Relaxed structures from a DFT study of interstitial O near the interface of HfSiO4 on Si(001)

They can include metastable forms and reference structures, such as a clean host or a free molecule. Learned potentials proposed many of the starting structures, and made any amorphous part.

A periodic cell (H8Hf38O177Si246, charge -2), relaxed in HSE06:
469
Lattice="10.8885 10.8885 0 -10.8885 10.8885 0 -1.2979 0.0441 32.6726" pbc="T T T"
O 3.515 6.705 0.122
O 1.189 14.816 0.112
O 3.589 17.698 0.101
O 1.06 4.026 0.197
O -1.638 12.313 0.158
O 9.233 12.315 0.174
Si 4.8 5.692 0.405
O -5.834 13.278 0.406
Si 0.164 5.336 0.549
Si -5.236 10.244 0.453
Si 5.613 10.224 0.491
Si 0.247 16.113 0.48
Si 4.825 16.666 0.472
Si 2.108 2.849 0.629
Si -2.776 13.402 0.624
Si 7.383 8.609 0.679
Si -3.453 8.658 0.671
Si -0.562 11.219 0.722
Si 10.327 11.222 0.725
Si 8.094 13.39 0.655
Si 2.53 7.868 0.771
Si 2.265 13.768 0.791
Si 2.565 18.822 0.756
Si -6.685 14.454 1.283
Si -4.725 12.389 1.399
Si -1.618 4.205 1.772
Si 6.377 6.83 1.826
Si -4.456 6.891 1.832
Si 6.473 12.12 1.782
Si -1.56 15.062 1.762
Si -7.027 9.538 1.874
Si 3.834 9.485 1.878
Si 9.154 9.554 1.899
Si 3.835 15.04 1.928
Si -1.737 9.605 1.953
Si 0.997 1.416 2.075
Si 1.022 12.292 2.073
Si 1.102 17.622 2.073
Si 1.098 6.733 2.169
Si -3.042 5.499 3.136
Si -3.168 11.032 3.146
Si -3.025 16.367 3.104
Si 2.616 5.276 3.19
Si -0.357 8.199 3.242
Si -8.427 10.897 3.232
Si 2.449 10.86 3.243
Si -5.71 13.579 3.227
Si 5.179 13.566 3.172
Si -0.345 19.063 3.237
Si -0.331 2.876 3.316
Si 5.091 8.118 3.329
Si -5.773 8.17 3.319
Si 7.839 10.91 3.302
Si -0.331 13.723 3.323
Si 2.495 16.32 3.406
Si -4.355 14.993 4.529
Si 6.536 14.972 4.524
Si 1.111 4.17 4.626
Si -1.716 6.836 4.584
Si 3.723 6.756 4.643
Si 1.05 9.527 4.596
Si 6.476 9.523 4.631
Si -4.364 9.587 4.584
Si -7.109 12.284 4.601
Si -1.735 12.282 4.565
Si 3.788 12.259 4.581
Si 9.206 12.326 4.61
Si -1.718 17.703 4.568
Si 1.072 20.424 4.569
Si 1.068 14.986 4.697
Si 3.81 17.721 4.714
Si -0.317 5.487 5.943
Si 5.175 5.455 5.937
Si -0.313 10.943 5.909
Si 10.599 10.927 5.919
Si -3.026 13.655 5.95
Si 2.401 2.736 5.967
Si -3.056 8.192 5.958
Si 2.408 8.178 5.972
Si 7.85 8.168 5.973
Si -5.755 10.91 5.952
Si 5.128 10.908 5.97
Si 2.432 13.593 5.99
Si 7.858 13.658 5.972
Si 5.195 16.316 5.963
Si -0.33 16.378 5.965
Si 2.404 19.093 5.994
Si 1.057 1.372 7.329
Si -1.658 4.126 7.326
Si -4.37 6.809 7.343
Si 1.03 6.839 7.314
Si 6.501 6.805 7.342
Si 3.763 9.549 7.333
Si -7.11 9.567 7.339
Si -1.656 9.559 7.273
Si 9.239 9.555 7.278
Si 1.05 12.243 7.333
Si -4.392 12.285 7.294
Si 6.497 12.279 7.307
Si -7.087 14.984 7.288
Si -1.669 15 7.329
Si 3.804 14.978 7.308
Si 1.034 17.728 7.32
Si 2.425 5.469 8.629
Si -3.024 10.909 8.632
Si 7.869 10.904 8.64
Si 2.424 16.356 8.639
Si -0.305 2.744 8.681
Si -3.011 5.461 8.714
Si -5.753 8.179 8.686
Si -0.311 8.208 8.66
Si 5.135 8.185 8.688
Si -8.473 10.914 8.706
Si 2.414 10.905 8.709
Si -5.737 13.641 8.661
Si -0.3 13.633 8.681
Si 5.156 13.635 8.677
Si -3.018 16.349 8.709
Si -0.308 19.096 8.668
Si -1.688 1.375 10.019
Si 1.091 4.114 10.009
Si -7.131 6.817 10.034
Si 3.755 6.817 10.03
Si -1.65 6.855 10.036
Si -9.836 9.533 10.049
Si 1.047 9.528 10.049
Si -4.362 9.551 10.021
Si 6.525 9.55 10.026
Si -7.081 12.292 10.023
Si -1.689 12.261 10.015
Si 3.804 12.285 10.027
Si 1.088 15.001 10.015
Si -1.654 17.74 10.035
Si -4.389 4.095 10.06
Si -4.395 14.982 10.054
Si -3.052 2.702 11.413
Si -5.761 5.473 11.398
Si -0.266 5.489 11.356
Si -8.48 8.17 11.42
Si -3.016 8.192 11.411
Si 2.408 8.169 11.419
Si -11.219 10.899 11.367
Si -5.72 10.926 11.37
Si -0.332 10.898 11.366
Si 5.17 10.926 11.376
Si -3.052 13.592 11.407
Si -8.411 13.672 11.375
Si 2.479 13.67 11.379
Si -5.762 16.363 11.395
Si -0.269 16.378 11.358
Si -3.016 19.08 11.413
Si -1.652 4.119 12.648
Si -9.799 12.27 12.619
Si 1.088 12.269 12.62
Si -1.655 15.007 12.647
Si -7.068 9.559 12.703
Si 3.819 9.557 12.705
Si -4.406 6.833 12.751
Si 1.058 6.803 12.806
Si -1.671 9.561 12.786
Si -4.415 12.245 12.828
Si 6.473 12.244 12.834
Si -7.07 15.012 12.812
Si 3.819 15.01 12.815
Si -4.407 17.72 12.751
Si 1.057 17.693 12.806
Si -1.67 20.449 12.787
Si -0.244 2.76 13.915
Si -0.244 13.649 13.914
Si -3.043 5.405 14.028
Si -8.455 10.934 13.989
Si 2.434 10.933 13.99
Si -3.044 16.293 14.028
Si -5.729 8.248 14.126
Si -0.33 8.175 14.144
Si 5.159 8.247 14.127
Si -0.33 19.064 14.145
Si 2.46 5.478 14.189
Si -3.056 10.864 14.194
Si 7.833 10.863 14.197
Si -5.745 13.637 14.226
Si 5.144 13.637 14.23
Si 2.459 16.367 14.188
Si -1.591 1.449 15.274
Si -1.591 12.338 15.27
Si 1.049 4.04 15.398
Si -1.806 6.828 15.414
Si -9.746 9.562 15.375
Si 1.143 9.561 15.376
Si 1.048 14.928 15.398
Si -1.808 17.716 15.414
Si -7.037 6.876 15.529
Si 3.851 6.875 15.53
Si -7.228 12.275 15.489
Si 3.661 12.274 15.491
Si -4.287 4.075 15.558
Si -4.288 14.962 15.556
Si -4.376 9.49 15.67
Si 6.513 9.488 15.672
Si -0.505 5.304 16.562
Si -11.029 11.081 16.568
Si -0.142 11.082 16.566
Si -0.505 16.193 16.562
Si -5.267 5.88 16.689
Si -5.267 16.766 16.69
Si -2.534 2.968 16.786
Si -8.157 8.533 16.804
Si 2.732 8.533 16.805
Si -6.002 10.792 16.81
Si 4.888 10.791 16.811
Si -2.533 13.856 16.783
Si -3.565 7.545 16.875
Si -8.891 13.329 16.865
Si 1.998 13.328 16.865
Si -3.565 18.431 16.878
O -1.528 4.202 17.223
O -1.528 15.09 17.222
O -9.997 12.154 17.322
O 0.89 12.154 17.319
O 3.834 9.649 17.514
O -7.055 9.65 17.513
H -0.91 10.342 17.596
H -0.906 21.228 17.599
O 0.305 6.179 17.664
O 0.304 17.069 17.663
O -2.682 2.064 18.105
H -5.65 5.519 18.075
O -5.54 11.7 18.102
O 5.352 11.698 18.104
O -2.681 12.95 18.1
H -5.65 16.404 18.076
O -8.813 8.205 18.267
O 2.075 8.205 18.267
O -8.541 13.853 18.355
O 2.349 13.851 18.355
O -3.252 7.539 18.488
O -3.253 18.425 18.49
Hf 0.59 7.164 19.293
Hf 0.588 18.054 19.293
O -7.731 11.539 19.622
O 3.16 11.538 19.623
Si -6.101 11.891 19.6
Si 4.791 11.89 19.602
O -0.961 8.562 19.764
O -11.206 11.341 19.83
O -0.312 11.34 19.828
O -0.964 19.451 19.766
Hf -7.689 9.422 19.876
Hf 3.202 9.421 19.881
Hf -2.05 1.728 19.957
O -1.071 5.888 20.009
Hf -2.047 12.616 19.951
Hf -9.362 12.996 19.99
Hf 1.53 12.995 19.991
O -1.071 16.775 20.008
O -6.736 7.738 20.071
O 4.155 7.736 20.068
O -0.112 3.264 20.157
O -5.797 13.341 20.216
O 5.094 13.341 20.218
O -0.108 14.152 20.154
O 4.344 15.943 20.25
O 1.957 6.255 20.306
O -9.612 9.225 20.32
O 1.28 9.223 20.323
O -3.381 11.288 20.299
O 7.509 11.284 20.304
O -6.542 15.942 20.254
O 1.954 17.144 20.304
Hf -2.642 7.296 20.355
O -2.553 14.53 20.448
Hf -2.643 18.182 20.358
O -2.555 3.644 20.453
Si -0.219 9.845 20.497
O -5.682 10.545 20.467
O 5.208 10.544 20.471
Si -0.222 20.734 20.499
Si -1.168 4.394 20.723
Si 3.523 6.378 20.724
Si -1.167 15.281 20.721
Si 3.52 17.267 20.723
Si -6.632 14.513 21.006
Si 4.258 14.516 21.005
O -8.173 14.071 21.087
O 2.719 14.07 21.087
O -3.285 8.995 21.262
O 7.604 8.991 21.267
Si -4.26 10.37 21.438
Si 6.629 10.366 21.442
O -3.825 6.237 21.656
O -3.825 17.121 21.657
O -9.496 11.843 21.886
O 1.399 11.842 21.887
O -7.714 9.769 22.045
O 3.179 9.768 22.049
O -1.553 1.657 22.107
O -0.606 9.904 22.056
O -1.545 12.541 22.1
O -0.608 20.795 22.058
O -0.923 4.741 22.295
O -7.265 6.592 22.299
O 3.627 6.596 22.299
O -1.59 7.369 22.338
O -0.923 15.625 22.293
O -1.587 18.252 22.34
O -5.97 14.762 22.496
O 4.922 14.771 22.493
O -5.14 9.254 22.599
O 5.75 9.25 22.604
Si -8.219 11.188 22.713
Si 2.675 11.188 22.716
O -3.957 11.459 22.651
O 6.928 11.456 22.655
O -7.06 12.249 22.924
O 3.836 12.246 22.935
Si -2.851 12.556 23.121
Si 8.03 12.556 23.128
Si -1.222 6.048 23.213
Hf -3.532 8.014 23.189
Si -1.219 16.93 23.215
Hf -3.528 18.896 23.195
Hf -4.322 5.046 23.334
Hf -6.749 8.204 23.322
Hf 4.145 8.201 23.331
Hf -11.066 11.278 23.318
Hf -0.173 11.275 23.315
Hf -4.319 15.921 23.331
O -3.539 3.11 23.366
O -3.519 14.003 23.359
O -5.141 6.972 23.881
O 5.749 6.968 23.889
O -2.627 5.911 24.05
O -8.788 7.992 24.029
O 2.108 7.983 24.04
O -2.626 16.796 24.05
O -9.037 10.897 24.094
O 1.852 10.895 24.094
O 0.05 6.201 24.167
Hf -6.326 13.578 24.21
Hf 4.595 13.578 24.202
O 0.06 17.078 24.163
O -1.965 11.883 24.347
O 8.919 11.887 24.354
O -3.02 9.135 24.659
O 7.875 9.134 24.66
Si 1.345 6.818 24.888
Si 1.352 17.708 24.879
O -0.229 10.026 24.95
O -5.212 12.206 25.013
O 5.704 12.21 25.018
O -0.23 20.921 24.953
O -5.261 15.267 25.146
O -5.244 4.393 25.163
O 2.418 5.648 25.221
O -6.897 9.217 25.152
O 3.985 9.231 25.16
O 2.445 16.555 25.213
O -7.893 14.001 25.326
O 3.036 14.016 25.321
Hf -9.132 9.432 25.737
Hf 1.756 9.431 25.735
Hf -2.014 10.319 25.81
Hf 8.875 10.319 25.815
Si 2.521 4.379 26.221
O 0.955 7.683 26.194
Si 2.55 15.282 26.208
O 0.956 18.569 26.186
Si -4.968 11.988 26.574
Si 5.924 11.997 26.581
Si -6.36 9.269 26.687
Si 4.527 9.297 26.692
O -3.432 11.571 26.912
O 7.449 11.554 26.928
O 1.098 15.148 26.927
O -1.052 1.166 26.983
O 1.08 4.258 26.968
O -1.046 12.051 26.968
O -5.249 8.152 27.055
O 5.669 8.213 27.053
O -5.811 10.726 27.064
O 5.037 10.768 27.073
Hf -5.162 4.434 27.232
O -9.698 10.631 27.215
O 1.208 10.646 27.2
Hf -5.157 15.318 27.215
O -5.251 13.387 27.288
O 5.649 13.396 27.297
O -1.897 9.179 27.42
O -7.283 15.494 27.427
O 3.61 15.507 27.44
O -1.887 20.065 27.422
O -7.745 9.112 27.483
O 3.155 9.109 27.505
O -3.222 15.623 27.661
O -3.244 4.71 27.757
Si 0.22 11.66 27.84
Si -10.675 11.657 27.856
O -9.742 12.886 28.432
O 1.142 12.898 28.417
Si -5.094 7.657 28.618
Si 5.806 7.665 28.599
O -5.697 17.05 28.577
O -5.687 6.142 28.654
Hf -2.465 11.988 28.681
Hf 8.413 11.979 28.697
Hf 0.61 4.078 28.818
O -1.288 14.123 28.835
Hf 0.628 14.988 28.775
O -1.316 3.185 28.906
Si -2.404 8.896 28.922
Si -2.197 15.521 28.91
Si -2.405 19.776 28.918
Si -2.234 4.575 29.013
O -3.512 7.702 28.992
O -0.874 16.519 29.009
O -3.502 18.572 28.977
O -0.917 5.578 29.104
O -7.309 11.725 29.078
O 3.532 11.724 29.1
O -11.476 11.187 29.215
O -0.575 11.186 29.2
O -3.034 10.277 29.47
O 7.843 10.259 29.471
O -5.578 14.747 29.516
O 5.266 14.701 29.55
O -6.007 8.57 29.553
O 4.911 8.567 29.568
Si -8.538 12.568 29.597
Si 2.308 12.58 29.611
O 1.644 16.598 29.649
Hf 3.697 5.055 29.691
O 1.609 5.697 29.67
Hf -7.569 9.777 29.71
Hf 3.359 9.776 29.716
Hf 3.693 15.933 29.738
O -1.082 8.502 29.841
O -3.666 13.021 29.756
O 7.167 12.953 29.786
O -9.309 8.742 29.918
O 1.622 8.8 29.939
O -8.446 14.185 29.891
O 2.423 14.195 29.899
O -1.097 19.389 29.853
O -3.113 15.515 30.243
O -3.162 4.528 30.347
Si -4.338 3.384 30.445
Si -4.269 14.359 30.401
Hf 0.199 17.905 30.414
Hf 0.163 7.002 30.465
O -9.256 11.47 30.567
O 1.568 11.573 30.645
Hf -10.706 10.083 30.782
Hf 0.195 10.098 30.785
O 4.019 5.55 31.51
O -7.078 10.118 31.586
O 3.85 10.242 31.6
O 3.972 16.271 31.62
O -0.91 16.967 31.732
O -1.006 6.157 31.775
O -4.612 14.211 31.942
H -4.329 8.251 31.988
H 6.516 8.271 31.979
H -9.873 13.065 32.025
O 6.108 14.057 31.971
O 0.439 8.415 32.077
O -11.942 10.782 32.081
O -1.044 10.772 32.087
O 0.421 19.312 32.08
H 1.673 13.121 32.366
